Computed values

tetragonal Y2Bi (space group No. 129)
functional: r2SCAN+rVV10
bulk modulus B: 60 GPa

tetragonal ordered Mg1.5Hg0.5Pt (space group No. 123)
functional: r2SCAN
modulus of elasticity in shear: 34 GPa
modulus of elasticity in tension: 90 GPa

cubic BaSrZnWO6 (space group No. 216)
functional: Meep, on r2SCAN with the gap of HSE06
extinction ratio of the wire grid at 193 nm: 33.2 dB
wire grid polarizer transmission (193 nm): 27 %

BeO (space group F-43m)
functional: r2SCAN
theoretical density: 3.04 g/cm³
E_hull (compound itself excluded from the hull): 7 meV/atom
atomisation energy per atom: 6.29 eV/atom
experimental value: BeO (P63mc): density = 3 g/cm³ (fiber), cohesive energy = 1175 kJ/mol (atomization energy of the solid, per formula unit)

cubic SnSe2 (stannic selenide) (space group No. 227)
functional: r2SCAN
maximum directional lattice thermal conductivity at room temperature from the Boltzmann transport equation with r2SCAN: 3.68 W m⁻¹ K⁻¹

orthorhombic Sr3GaP3 (space group No. 64)
functional: r2SCAN+rVV10
enthalpy of formation: -1.2 eV/atom

trigonal La2YC (space group No. 164)
functional: r2SCAN
V/N: 30 A^3/atom

hexagonal In2AlN3 (space group No. 186)
functional: an optimally tuned hybrid (PBE-based)
tuned short-range exact-exchange mixing parameter: 19.2 %
WF spread Ω for the orbital used to tune the hybrid: 2.25 Å²

trigonal ScHf2N3 (space group No. 164)
functional: Ziman's formula (on r2SCAN's electron-phonon coupling, with PBEsol's spin-orbit correction)
temperature coefficient of resistivity (TCR) due to electron-phonon scattering at room temperature: 0.436 % per K

tetragonal Al5Si (space group No. 123), spin-orbit: if heavy
functional: isotropic Eliashberg theory in r2SCAN
superconducting critical temperature T_c from the isotropic Eliashberg equations: 5.7 K

chalcopyrite AgAlS2 (space group I-42d)
functional: r2SCAN
enthalpy of formation: -0.9 eV/atom

cubic BaAuSi (space group No. 198)
functional: r2SCAN
V/N: 26 A^3/atom

CaGa6Te10 (space group C2)
functional: r2SCAN+rVV10
enthalpy of formation: -0.6 eV/atom

MgNiSiO4 olivine
functional: r2SCAN+U
r2SCAN+U BTE phonon MFP at 50% thermal conductivity accumulation at room temperature: 38.8 nm
r2SCAN+U BTE 4ph share of heat-carrying phonon scattering at room temperature: 4.0 %

TiV2O4 (space group Fd-3m)
functional: r2SCAN+U
lowest zone-center optical phonon frequency: 182 cm^-1

ZrSiTe (space group P4/nmm)
functional: the Boltzmann equation for a metal (r2SCAN, scaled by Ziman's formula, with PBEsol's spin-orbit correction)
phonon-limited resistivity at 77 K from the Ziman formula (r2SCAN, including any spin-orbit correction): 2.63 μΩ cm

1T-rhodium ditelluride
functional: r2SCAN+D4, with independent particles
film k at 193 nm: 1.30
refractive index n of the film at 193 nm: 1.59

tetragonal ordered Ge0.5Si0.5O2 (space group No. 82)
functional: Boltzmann equation in r2SCAN
relative coherence contribution to the lattice thermal conductivity at room temperature (BTE, r2SCAN): 1.83 %
κ_ph anisotropy (most conductive over least conductive direction) at room temperature in r2SCAN: 1.47
lowest directional κ_L at room temperature (r2SCAN): 8.99 W m⁻¹ K⁻¹
average frequency-normalised phonon broadening at room temperature at the r2SCAN level: 1.7 %
orientation-averaged phonon thermal conductivity at room temperature from r²SCAN Boltzmann transport calculations: 11.78 W m⁻¹ K⁻¹

CdSc2S4 thiospinel
functional: a thermal average over PBEsol's bands (fitted to HSE06's)
n-type conductivity effective mass from HSE06 bands: 0.326 m_e

K2MoF5 (space group C2/c), (110) surface
functional: r2SCAN+U
γ_surf: 0.4 J/m2

Sc5C (space group R-3m)
functional: r2SCAN
modulus of elasticity in shear: 38 GPa
modulus of elasticity in tension: 95 GPa

orthorhombic Ti3AsN (space group No. 63)
functional: r2SCAN
enthalpy of formation: -1.4 eV/atom

tetragonal Tb2CoGa8 (space group No. 123)
functional: r2SCAN
V/N: 18 A^3/atom

orthorhombic SrLa5In6 (space group No. 71), (100) slab
functional: r2SCAN
γ_surf: 0.8 J/m2